DFT results

| crystal | space group | case | functional | remark | result | observed |
|---|---|---|---|---|---|---|
| Ruddlesden-Popper barium orthoplumbate(001) slab | I4/mmm, no. 139 | slab thickness = 19.9 Å | optB88-vdW | - | valence band maximum below the vacuum level 3.67 eV | - |
| orthorhombic VSn2(010) slab | Fddd, no. 70 | slab thickness = 7.1 Å | r²SCAN | - | D(E) averaged from about 0.2 eV below to about 0.2 eV above E_F 0.684 states/eV per atom | - |
| BaSrZrTiO6 | I-4 | - | r²SCAN | doubtful | directionally averaged hole effective mass (harmonic mean) 1.401 mₑ | - |
| tetragonal Zr2CN | P4/nmm, no. 129 | - | GGA-PBEsol | - | a 3.260 Å; c 9.251 Å; mass density 7.043 g/cm^3; mean NN distance 2.276 Å; minimum interatomic distance 2.246 Å | - |
| orthorhombic CsNC | Amm2, no. 38 | neutral missing N atom (v_N), 36 atoms/cell | GGA-PBEsol | doubtful | maximum local spin moment 2.370 μ_B | - |
| wurtzite mercury telluride(10-10) slab | P6_3mc, no. 186 | slab thickness = 8.0 Å | HSE06 | - | valence band maximum below the vacuum level 5.28 eV | HgTe (F-43m): ionisation energy = 5.5 eV (photoelectric threshold) |
| tetragonal Cu2GaBS4(100) slab | I-4, no. 82 | slab thickness = 10.2 Å | GGA-PBEsol | - | valence band maximum below the vacuum level 5.50 eV | - |
| rhombohedral antimony tribromide | R-3, no. 148 | two-dimensional crystal, 3-layer | PBE+D3(BJ) | - | conduction band minimum below the vacuum level 4.21 eV | - |
| β-magnesium chloride | - | - | vdW-DF-cx | - | calculated E_g 5.60 eV | MgCl2 (R-3m): band gap = 9.2 eV |
| Ga3AlB2P6 | Cm | - | r²SCAN | - | electron effective mass m* 0.37 mₑ | - |
| 4H-tin disulfide | - | two-dimensional crystal, 1L nanosheet | PBE+D3(BJ) | - | energy of cleavage 0.31 J/m^2 | - |
| RuAl | P213 | - | GGA-PBEsol | doubtful: it includes the strain energy of another functional's geometry | ΔE_f -0.42 eV atom⁻¹ | RuAl (Pm-3m): formation enthalpy = -120 kJ/mol |
| cubic Nb4AlTe8(001) slab | F-43m, no. 216 | slab thickness = 11.2 Å | GGA-PBE | - | WF 4.72 eV | - |
| trigonal InGaAlN3 | P3m1, no. 156 | - | PET-OMAD-S (machine-learned potential) | - | Hill shear modulus 78.27 GPa; Hill-averaged Young's modulus 202.4 GPa; C11 270.1 GPa; C12 112.3 GPa; C13 92.30 GPa; C33 333.9 GPa | - |
| fergusonite YNbO4 | C2/c | N substituting for O (3-fold site), 12.5% N | GGA-PBEsol | - | M_tot per cell 1 μ_B; maximum local spin moment 0.510 μ_B | - |
| monoclinic CoNiBr4 | C2/m, no. 12 | two-dimensional crystal, 2-layer | HSEsol | - | conduction band minimum below the vacuum level 4.68 eV | - |